bare Mo(110), Cu atom (in C10H14CuO4; bonded to O and C, and to 3 Mo of the surface) of the adsorbed product of the step Cu(acac)2 → Cu(acac)* + acac*, coverage 0.89 per nm² by RPBE ΔSCF on r²SCAN+rVV10 geometries (remark: its lab check passed, but had no case like this; its calibration, in a metal, may not carry over; the product may have lower forms; less sure for a transition metal in a compound) → Cu 2p3/2 binding energy (referenced to the Fermi level, calibrated to one measured line) 932.69 eV
F-Si(100) surface (2×1, 1 F on each dimer atom), etch step (*Si)2(*SiF)SiF + H2O(g) → (*Si)2(*SiF)Si(OH) + HF(g) (H2O replacing F), computational cell spanning 1.18 nm² in the surface plane by HSE06-D3(BJ)//r²SCAN+rVV10 (remark: r2SCAN+rVV10 missed its lab check on barriers) → E(TS) − E(adsorbed reactants) 1.17 eV, TS energy relative to isolated reactants 0.65 eV, reverse barrier from the adsorbed products 0.86 eV